Computed values

With transition-state theory on optB88-vdW//r2SCAN+rVV10, we obtain for tris(methylcyclopentadienyl)yttrium adsorbed on a full inhibitor layer of butanethiol (bound by BuSH → C4H9S* + ½ H2; 5.6 per nm²), less one molecule per cell, on bare TiN(100) slab (surface cell area 1.78 nm², p = 10 Pa) (remark: not checked against measurements; its electronic state is in doubt; the reference layer relaxed to a lower form; with estimated vibrations) a log10 of the equilibrium fractional coverage by the intact molecule, ignoring reactions (250 °C) of -6.6.

With transition-state theory on ωB97M-V//r2SCAN+rVV10, we obtain for HfCl4 adsorbed on a full inhibitor layer of (dimethylamino)trimethylsilane (bound by SiMe3(NMe2) + H* → SiC3H9* + C2H7N; 2.5 per nm²) on (101)-oriented α-cristobalite SiO<sub>2</sub> with single ≡Si–OH groups at a surface concentration of 4.9 nm⁻² (surface cell area 1.63 nm², p = 10 Pa) (remark: not checked against measurements; with estimated vibrations) a log10 of the equilibrium fractional coverage by the intact molecule, ignoring reactions (250 °C) of -9.4.

Calculations on dicarbonyl(methylcyclopentadienyl)(nitrosyl)molybdenum adsorbed on a full inhibitor layer of aniline (bound by aniline → C6H6N* + ½ H2; 2.7 per nm²) on W (110), bare (surface cell area 1.48 nm², p = 10 Pa) with transition-state theory on rev-vdW-DF2//r2SCAN+rVV10 (remark: not checked against measurements; with estimated vibrations) yield a log10 of the equilibrium fractional coverage by the intact molecule, ignoring reactions (250 °C) of -7.6.

Calculations on bis(cyclopentadienyl)dimethylhafnium adsorbed on a full inhibitor layer of butanethiol (bound by BuSH → C4H9S* + ½ H2; 5.7 per nm²), less one molecule per cell, on bare Ru(0001) (1.57 nm² cell, gas at 10 Pa) with transition-state theory on rev-vdW-DF2//r2SCAN+rVV10 (remark: not checked against measurements; with estimated vibrations) yield a log10 of the equilibrium fractional coverage by the intact molecule, ignoring reactions (250 °C) of -8.9.

With transition-state theory on rev-vdW-DF2//r2SCAN+rVV10, we obtain for tetrakis(dimethylamido)hafnium adsorbed on a full inhibitor layer of isopropanol (bound by iPrOH + OH* → C3H7O* + H2O; 5.0 per nm²), less one molecule per cell, on amorphous HfO<sub>2</sub> with 6.7 OH/nm² (surface cell area 1.19 nm², p = 10 Pa) (remark: not checked against measurements; one patch of a glass that a learned potential made; with estimated vibrations) a log10 of the equilibrium fractional coverage by the intact molecule, ignoring reactions (250 °C) of -10.1.

Calculations on tricarbonyl(trimethylenemethane)ruthenium adsorbed on a full inhibitor layer of thiophene (bound by thiophene → C4H3S* + ½ H2; 4.7 per nm²) on Cu (111), bare (surface cell area 1.48 nm², p = 10 Pa) with transition-state theory on optB88-vdW//r2SCAN+rVV10 (remark: not checked against measurements; with estimated vibrations) yield a log10 of the equilibrium fractional coverage by the intact molecule, ignoring reactions (250 °C) of -8.6.

With transition-state theory on optB88-vdW//r2SCAN+rVV10, we obtain for bis(ethylcyclopentadienyl)ruthenium adsorbed on a full inhibitor layer of acetic acid (bound by AcOH + OH* → C2H3O2* + H2O; 4.1 per nm²) on amorphous MoO3 with 4.1 OH per nm² (a model of molybdenum's native oxide) (1.46 nm² cell, gas at 10 Pa) (remark: not checked against measurements; a structure isn't fully relaxed; its electronic state is in doubt; one patch of a glass that a learned potential made; the reference layer relaxed to a lower form; with estimated vibrations) a log10 of the equilibrium fractional coverage by the intact molecule, ignoring reactions (250 °C) of -6.0.